DFT results

TiIr (Cmmm), -0.75% biaxial strain parallel to (001) by DFT (r2SCAN) → computed band gap 0.0 eV; vs experimental value: unstrained TiIr (phase not stated): band gap = 0 eV (a metal, no gap)
LaAuSe2 (Pnnm), -4.5% equibiaxial strain in (010), other strain components zero by MN15 → computed band gap 3.3 eV
Fr2YInI6 (Fm-3m) by DD-RSH-CAM → computed band gap 4.0 eV
NaScCdF6 (P3) by DFT-PBEsol → computed band gap 5.1 eV
Co2C (Pnnm) by optB86b-vdW → computed band gap 0.0 eV
PbZnSn2Sb4 (I-4), pressurized to 4.5 GPa by hybrid DFT (HSE06) → computed band gap 0.0 eV
TaMnCoAl (F-43m) by DFT (r2SCAN) → computed band gap 0.4 eV
Ta2W2S7Se (P3m1) by HSE12 → computed band gap 0.0 eV
Ta2W2Nb (I4mm) by optB86b-vdW → computed band gap 0.0 eV
Mg2Zn2STe3 (Pmm2), +1% uniaxial strain along [100] by HSEsol → computed band gap 2.0 eV
Li3PS4 (I-42m) by DFT (LDA) → computed band gap 2.7 eV
Mg6CdZn (I4/mmm) by optB88-vdW → computed band gap 0.0 eV